* monoclinic NbTaTi2Si8 (space group Cm), uniaxial [001] strain of -1%: PET-MAD-S 1.6 (machine-learned potential) mean atomic volume 14.2 A^3/atom